First-principles data

Task: estimate the DFT (r2SCAN) result for scandium on the copper site in chalcopyrite copper indium ditelluride (1 in 8) (remark: doubtful).
Answer: energy of substitution -0.7 eV

Q: What does MS0 give for a (110) thin film of Ir₄Zn₅ (about 11 Å thick ({100} on the underlying cubic axes), with Cd for the outermost Zn)?
A: The work function φ is 4.9 eV.

Q: What does r²SCAN+SOC give for barium yttrium oxide (space group Fd3̄m)?
A: The calculated max. energy gap near EF is 3.893 eV and the calculated occupied-unoccupied gap is 3.893 eV.

Task: estimate the optB88-vdW result for Ba₄Sb₃ (space group I4̄3d).
Answer: average DOS within approximately ±0.4 eV of the Fermi level 0.988 states/eV per atom

Q: What does optB88-vdW give for tin on the magnesium site in trimagnesium dinitride (space group Ia3̄) (1 in 24) (remark: doubtful: it includes the strain energy of another functional's geometry)?
A: The energy of substitution is 3.6 eV.

Task: estimate the r²SCAN+rVV10 result for germanium on the tin site in Cu₃Sn (space group P6₃/mmc) (1 in 6) (remark: doubtful: it includes the strain energy of another functional's geometry).
Answer: energy of substitution 0.1 eV

Q: What does r²SCAN+SOC give for a neutral tellurium-site vacancy (next to 2 Sn and 1 Zr) in ZrSnTe₄ (space group Imma) (24-atom cell, from the pure elements) (remark: doubtful: it includes the strain energy of another functional's geometry)?
A: The formation energy E_f is 0.7 eV.

Experiment gives Sn3N4 (Fd-3m) a band gap of 1.55 eV (γ, spinel).
Q: What does M08-SO give for spinel Sn3N4 (space group Fd-3m)?
A: The calculated band gap Eg is 4.2 eV.

Q: What does HSE12s give for LaYCu₄Si₄ (space group Cmmm)?
A: The mean atomic volume is 17 Å3/atom.

Q: What does B3LYP give for a neutral phosphorus-site vacancy in NaGeP (space group R3m) (48-atom cell)?
A: The largest local spin magnetic moment μ_spin is 0.100 μB.

Q: What does MACE-MPA-0 (machine-learned potential) give for Be₂Sn₂PAs₃ (space group C2)?
A: The heat of formation is -0.2 eV atom⁻¹.

Q: What does HISS give for oxygen on the fluorine site in rubidium hexafluorozirconate (space group P3̄m1) (1 in 18)?
A: The calculated max. energy gap near EF is 5.196 eV, the calculated occupied-unoccupied gap is 5.196 eV, the total spin moment per cell is 1 μB and the largest local spin magnetic moment μ_spin is 0.871 μB.